1. monoclinic cadmium pyrotantalate (Cd$_{2}$Ta$_{2}$O$_{7}$) in C2/m: HSE lowest photon energy hν with α ≥ 10 μm⁻¹ 5.566 eV, reflectance R at λ = 589 nm 9.588 %, RI at 589 nm 1.897, k at 589 nm 0.000, RI at 193 nm 2.396, k at 193 nm 0.519
2. MgSnGeO3 in Cm: HSE lowest photon energy hν with α ≥ 10 μm⁻¹ 3.197 eV, reflectance R at λ = 589 nm 15.94 %, RI at 589 nm 2.329, k at 589 nm 0.000, RI at 193 nm 1.787, k at 193 nm 1.212
3. orthorhombic Mg$_{2}$Ga$_{4}$SnGeN$_{8}$ in Amm2: TASK lowest photon energy hν with α ≥ 10 μm⁻¹ 3.995 eV, reflectance R at λ = 589 nm 15.06 %, RI at 589 nm 2.267, k at 589 nm 0.057, RI at 193 nm 2.681, k at 193 nm 0.681
4. orthorhombic SrCaAg$_{4}$Ge$_{2}$S$_{8}$ in P222: r²SCAN lowest photon energy hν with α ≥ 10 μm⁻¹ 2.755 eV, reflectance R at λ = 589 nm 23.29 %, RI at 589 nm 2.865, k at 589 nm 0.047, RI at 193 nm 2.238, k at 193 nm 1.794
5. tetragonal Na$_{2}$TlNbO$_{4}$ in I$\bar{4}$2m, neutral Ne at an interstitial site ($\mathrm{Ne_{i}}$), 32-atom host supercell: GGA-PBEsol lowest photon energy hν with α ≥ 10 μm⁻¹ 3.618 eV, reflectance R at λ = 589 nm 14.09 %, RI at 589 nm 2.202, k at 589 nm 0.000, RI at 193 nm 2.088, k at 193 nm 1.071
6. monoclinic ordered Hf$_{0.5}$Zr$_{0.5}$S$_{2}$ in C2/c: r2SCAN+D3(BJ) lowest photon energy hν with α ≥ 10 μm⁻¹ 2.159 eV, reflectance R at λ = 589 nm 36.23 %, RI at 589 nm 3.999, k at 589 nm 0.307, RI at 193 nm 2.427, k at 193 nm 1.952
7. hexagonal-diamond germanium in P6$_{3}$/mmc: rev-vdW-DF2 lowest photon energy hν with α ≥ 10 μm⁻¹ 1.414 eV, reflectance R at λ = 589 nm 48.47 %, RI at 589 nm 5.110, k at 589 nm 1.528, RI at 193 nm 0.838, k at 193 nm 2.477; vs experiment: Ge (diamond, Fd-3m): refractive index 4 (300 K)
8. tetragonal strontium hafnate (SrHfO$_{3}$) in P4/mbm: r²SCAN lowest photon energy hν with α ≥ 10 μm⁻¹ 5.221 eV, reflectance R at λ = 589 nm 11.78 %, RI at 589 nm 2.045, k at 589 nm 0.000, RI at 193 nm 2.610, k at 193 nm 0.697
9. CsTlK2S2 in Pmn21: MN12-SX lowest photon energy hν with α ≥ 10 μm⁻¹ 2.897 eV, reflectance R at λ = 589 nm 16.78 %, RI at 589 nm 2.388, k at 589 nm 0.000, RI at 193 nm 1.273, k at 193 nm 1.025
10. monoclinic Mg$_{4}$SnSe$_{2}$STe$_{2}$ in Pm: GGA-PBEsol lowest photon energy hν with α ≥ 10 μm⁻¹ 1.904 eV, reflectance R at λ = 589 nm 40.59 %, RI at 589 nm 4.292, k at 589 nm 0.944, RI at 193 nm 1.571, k at 193 nm 2.499
11. orthorhombic CaAg$_{2}$SiS$_{4}$ in I222: HSE lowest photon energy hν with α ≥ 10 μm⁻¹ 3.400 eV, reflectance R at λ = 589 nm 19.25 %, RI at 589 nm 2.563, k at 589 nm 0.006, RI at 193 nm 2.349, k at 193 nm 1.598
12. Sr2TeSeV4O16 in C2/m: SCAN0 lowest photon energy hν with α ≥ 10 μm⁻¹ 3.877 eV, reflectance R at λ = 589 nm 13.96 %, RI at 589 nm 2.193, k at 589 nm 0.000, RI at 193 nm 2.171, k at 193 nm 1.017
13. monoclinic Cu$_{2}$ZnGa$_{2}$S$_{5}$ in Cm: GGA-PBEsol lowest photon energy hν with α ≥ 10 μm⁻¹ 2.270 eV, reflectance R at λ = 589 nm 27.27 %, RI at 589 nm 3.131, k at 589 nm 0.394, RI at 193 nm 2.491, k at 193 nm 2.176
14. monoclinic Zn$_{4}$STe$_{2}$Se in Pm: GGA-PBEsol lowest photon energy hν with α ≥ 10 μm⁻¹ 2.643 eV, reflectance R at λ = 589 nm 27.93 %, RI at 589 nm 3.228, k at 589 nm 0.198, RI at 193 nm 1.669, k at 193 nm 2.270
15. orthorhombic Lu$_{2}$ZrTiO$_{7}$ in Imma: r²SCAN lowest photon energy hν with α ≥ 10 μm⁻¹ 3.738 eV, reflectance R at λ = 589 nm 15.60 %, RI at 589 nm 2.306, k at 589 nm 0.000, RI at 193 nm 2.507, k at 193 nm 0.710
16. monoclinic BaSiS$_{3}$ in C2/m: mTASK lowest photon energy hν with α ≥ 10 μm⁻¹ 5.290 eV, reflectance R at λ = 589 nm 11.32 %, RI at 589 nm 2.014, k at 589 nm 0.000, RI at 193 nm 2.502, k at 193 nm 0.546
17. monoclinic Mo$_{3}$SiGe$_{5}$ in C2: HSE03 lowest photon energy hν with α ≥ 10 μm⁻¹ 1.117 eV, reflectance R at λ = 589 nm 55.19 %, RI at 589 nm 5.222, k at 589 nm 2.810, RI at 193 nm 2.490, k at 193 nm 3.669
18. monoclinic Hg$_{2}$Be$_{3}$Se$_{3}$Te$_{2}$ in Cm: r²SCAN lowest photon energy hν with α ≥ 10 μm⁻¹ 2.269 eV, reflectance R at λ = 589 nm 29.71 %, RI at 589 nm 3.368, k at 589 nm 0.295, RI at 193 nm 2.148, k at 193 nm 2.322
19. tetragonal magnesium boron nitride (Mg$_{3}$BN$_{3}$) in P4/mmm: r²SCAN lowest photon energy hν with α ≥ 10 μm⁻¹ 3.809 eV, reflectance R at λ = 589 nm 13.71 %, RI at 589 nm 2.165, k at 589 nm 0.139, RI at 193 nm 2.310, k at 193 nm 0.764
20. rhombohedral Ga$_{6}$N$_{5}$P in R3: B1WC lowest photon energy hν with α ≥ 10 μm⁻¹ 4.221 eV, reflectance R at λ = 589 nm 19.76 %, RI at 589 nm 2.601, k at 589 nm 0.003, RI at 193 nm 2.819, k at 193 nm 1.385
21. orthorhombic Fe$_{3}$RuAl$_{12}$ in Amm2: HSE lowest photon energy hν with α ≥ 10 μm⁻¹ 1.511 eV, reflectance R at λ = 589 nm 44.47 %, RI at 589 nm 4.585, k at 589 nm 1.355, RI at 193 nm 1.571, k at 193 nm 2.720
22. orthorhombic Cs$_{2}$Li$_{2}$TiSe$_{4}$ in C222: r²SCAN lowest photon energy hν with α ≥ 10 μm⁻¹ 2.807 eV, reflectance R at λ = 589 nm 17.00 %, RI at 589 nm 2.403, k at 589 nm 0.000, RI at 193 nm 1.978, k at 193 nm 0.993
23. tetragonal FeIn$_{3}$ in P4$_{2}$/mnm: r²SCAN lowest photon energy hν with α ≥ 10 μm⁻¹ 0.743 eV, reflectance R at λ = 589 nm 51.05 %, RI at 589 nm 5.251, RI at 193 nm 0.621, k at 193 nm 2.365
24. orthorhombic HfTi$_{2}$GeO$_{8}$ in Cmmm: GGA-PBEsol lowest photon energy hν with α ≥ 10 μm⁻¹ 3.114 eV, reflectance R at λ = 589 nm 21.66 %, RI at 589 nm 2.741, k at 589 nm 0.005, RI at 193 nm 2.487, k at 193 nm 1.341
25. CuAg3Zn2Zr2Se8 in C2: GGA-PBEsol lowest photon energy hν with α ≥ 10 μm⁻¹ 1.858 eV, reflectance R at λ = 589 nm 40.23 %, RI at 589 nm 4.157, k at 589 nm 1.107, RI at 193 nm 1.941, k at 193 nm 1.584
26. orthorhombic Bi$_{2}$GeO$_{5}$ in Cmc2$_{1}$: GW (G0W0 from HSE06) lowest photon energy hν with α ≥ 10 μm⁻¹ 5.427 eV, reflectance R at λ = 589 nm 13.25 %, RI at 589 nm 2.144, k at 589 nm 0.000, RI at 193 nm 2.988, k at 193 nm 1.096
27. BeZn2Hg2Te5 in Pm: GGA-PBEsol lowest photon energy hν with α ≥ 10 μm⁻¹ 1.784 eV, reflectance R at λ = 589 nm 39.45 %, RI at 589 nm 3.989, RI at 193 nm 1.253, k at 193 nm 2.333
28. orthorhombic sodium thioarsenate (Na$_{3}$AsS$_{4}$) in Pmn2$_{1}$: N12 lowest photon energy hν with α ≥ 10 μm⁻¹ 3.062 eV, reflectance R at λ = 589 nm 13.12 %, RI at 589 nm 2.136, k at 589 nm 0.000, RI at 193 nm 2.266, k at 193 nm 1.919
29. monoclinic Mg$_{4}$SnS$_{3}$Te$_{2}$ in Cm: GGA-PBEsol lowest photon energy hν with α ≥ 10 μm⁻¹ 1.942 eV, reflectance R at λ = 589 nm 38.94 %, RI at 589 nm 4.167, k at 589 nm 0.775, RI at 193 nm 1.585, k at 193 nm 2.529
30. rhombohedral Ga$_{6}$AsP$_{5}$ in R3: HSE lowest photon energy hν with α ≥ 10 μm⁻¹ 3.300 eV, reflectance R at λ = 589 nm 28.22 %, RI at 589 nm 3.267, k at 589 nm 0.001, RI at 193 nm 2.053, k at 193 nm 3.169
31. monoclinic Na$_{5}$CuAs$_{2}$ in C2/m: r²SCAN lowest photon energy hν with α ≥ 10 μm⁻¹ 1.970 eV, reflectance R at λ = 589 nm 34.06 %, RI at 589 nm 3.622, k at 589 nm 0.781, RI at 193 nm 0.934, k at 193 nm 1.814
32. orthorhombic ZnIn$_{2}$GeN$_{4}$ in Fmm2: TPSSh lowest photon energy hν with α ≥ 10 μm⁻¹ 2.813 eV, reflectance R at λ = 589 nm 18.66 %, RI at 589 nm 2.452, k at 589 nm 0.378, RI at 193 nm 2.417, k at 193 nm 1.240